| crystal | symmetry | case | method | remark | result |
|---|---|---|---|---|---|
| Sc6AlSn | P4/mmm | - | r2SCAN | - | DOS within ~0.2 eV of EF 1.725 states/eV per atom |
| body-centered cubic Li | - | - | HSE06 | - | DOS within ~0.2 eV of EF 0.399 states/eV per atom; Fermi velocity averaged over the Fermi surface 10.16 10⁵ m/s |
| NiAu2In4 | No. 166 | - | HSE06 | - | DOS within ~0.2 eV of EF 0.362 states/eV per atom |
| Pb2TiS3Se3 | No. 156 | - | SCAN | - | DOS within ~0.2 eV of EF 0.178 states/eV per atom |
| WGa3 | Pmm2 | - | PBEsol | - | DOS within ~0.2 eV of EF 0.376 states/eV per atom; Fermi velocity averaged over the Fermi surface 5.294 10⁵ m/s; shear modulus (VRH average) 52.72 GPa; Young's modulus E in the Hill approximation 141.1 GPa; intraband plasma frequency ωp (isotropic average) 4.911 eV; ρ0λ averaged over transport directions 13.32 10⁻¹⁶ Ω m² |
| CdCu2Zn4 | No. 139 | - | PBEsol | - | DOS within ~0.2 eV of EF 0.290 states/eV per atom |
| SrRh3Sn2 | No. 183 | - | PBEsol | doubtful | DOS within ~0.2 eV of EF 0.455 states/eV per atom |
| AuIn2Cu2Sb | No. 166 | - | PBEsol | - | DOS within ~0.2 eV of EF 0.318 states/eV per atom; shear modulus (VRH average) 9.75 GPa; Young's modulus E in the Hill approximation 28.17 GPa; elastic constant C11 107.7 GPa; elastic constant C12 88.26 GPa; elastic constant C13 72.76 GPa |
| WRu2Ni | No. 123 | uniaxial [001] strain of +2%, laterally clamped | r2SCAN-L | - | DOS within ~0.2 eV of EF 0.651 states/eV per atom; Fermi velocity averaged over the Fermi surface 4.245 10⁵ m/s; strain energy 6.315 meV per atom; uniaxial stress (+ tensile, − compressive) 7.790 GPa |
| Ti2SSe2Te | No. 156 | - | HSE06 | - | DOS within ~0.2 eV of EF 0.236 states/eV per atom |
| Ti2TaZrN4 | No. 139 | in the unit cell of Ti2TaNbN4 | WC | - | DOS within ~0.2 eV of EF 0.400 states/eV per atom |
| YScGa | No. 129 | in the unit cell of YScSn | vdW-DF-cx | - | DOS within ~0.2 eV of EF 1.499 states/eV per atom |
| PtCuAl2 | No. 225 | - | GAM | - | DOS within ~0.2 eV of EF 0.218 states/eV per atom; Fermi velocity averaged over the Fermi surface 11.29 10⁵ m/s; shear modulus (VRH average) 52.78 GPa; Young's modulus E in the Hill approximation 141.7 GPa; elastic constant C11 168.3 GPa; elastic constant C12 140.7 GPa |
| VPd7 | No. 139 | uniaxial [110] strain of +2%, laterally clamped | r2SCAN+rVV10 | - | DOS within ~0.2 eV of EF 0.907 states/eV per atom |
| CoCuAg8 | No. 65 | - | HSEsol | not the ground state | DOS within ~0.2 eV of EF 0.227 states/eV per atom; spin polarisation near the Fermi level 1.77 %; maximum local spin moment 2.062 μ_B |
| CoB | No. 187 | in the unit cell of RuB | optB88-vdW | - | DOS within ~0.2 eV of EF 0.759 states/eV per atom; Fermi velocity averaged over the Fermi surface 2.429 10⁵ m/s; spin polarisation near the Fermi level -19.40 %; maximum local spin moment 0.343 μ_B |
| TiAgZnCd | No. 99 | in the unit cell of TiAgZnIn | GAM | - | DOS within ~0.2 eV of EF 0.837 states/eV per atom; Fermi velocity averaged over the Fermi surface 3.572 10⁵ m/s |
| Si2CGe | No. 156 | under biaxial strain of +0.8% in the (0001) plane | r2SCAN | - | DOS within ~0.2 eV of EF 0.172 states/eV per atom; Fermi velocity averaged over the Fermi surface 4.437 10⁵ m/s; intraband plasma frequency ωp (isotropic average) 2.500 eV; bare in-plane plasma frequency ωp,ab 2.794 eV; ρ0λ averaged over transport directions 36.60 10⁻¹⁶ Ω m²; bulk resistivity × MFP, basal plane 29.96 10⁻¹⁶ Ω m² |
| MoCu | No. 51 | in the unit cell of MoPt | r2SCAN | - | DOS within ~0.2 eV of EF 0.743 states/eV per atom; Fermi velocity averaged over the Fermi surface 3.936 10⁵ m/s; intraband plasma frequency ωp (isotropic average) 5.345 eV; ρ0λ averaged over transport directions 8.814 10⁻¹⁶ Ω m² |
| Ti2As | No. 139 | - | HISS | - | DOS within ~0.2 eV of EF 0.431 states/eV per atom |
| Ag2Pd3Zn | No. 123 | - | PBEsol | - | DOS within ~0.2 eV of EF 0.315 states/eV per atom; shear modulus (VRH average) 47.50 GPa; Young's modulus E in the Hill approximation 129.5 GPa; elastic constant C11 209.5 GPa; elastic constant C12 111.7 GPa; elastic constant C13 150.4 GPa |
| Ti3Au2NiGaAl2 | Amm2 | on the lattice of Ti3Rh2NiGaAl2 | r2SCAN+rVV10 | - | DOS within ~0.2 eV of EF 0.645 states/eV per atom |
| Lu3N2 | No. 166 | - | r2SCAN | - | DOS within ~0.2 eV of EF 0.546 states/eV per atom; intraband plasma frequency ωp (isotropic average) 3.095 eV; bare in-plane plasma frequency ωp,ab 3.574 eV; unscreened plasma frequency along c 1.784 eV; ρ0λ averaged over transport directions 17.98 10⁻¹⁶ Ω m²; bulk resistivity × MFP, basal plane 13.26 10⁻¹⁶ Ω m² |
| HfAlSi | No. 189 | - | r2SCAN+SOC | - | DOS within ~0.2 eV of EF 0.547 states/eV per atom |